Computed values

Calculations on Sr3CaMn2O8 (P4mm, no. 99) with r2SCAN+U and HSE06 yield an elastic constant (C11) of 277 GPa, an elastic constant (C12) of 76.7 GPa, an elastic constant (C13) of 78.6 GPa, an elastic constant (C33) of 259 GPa, an elastic constant (C44) of 74.2 GPa and an elastic constant (C66) of 99.0 GPa.